At the MVS level, Mg3Cd2HgSe6 [P3m1] shows a m_h* (harmonic average over directions) of 0.511 m_0.
According to PBEsol, Mg3ZnSi4O12 [C2] has an average volume per atom of 14.1 A^3/atom.
According to HSE06, TiTaB2 [Amm2] has a compression modulus of 268 GPa.
According to PET-MAD-S 1.6+D3(BJ) (machine-learned potential), In3GaP4 [Amm2] has a heat of formation of -0.38 eV/atom.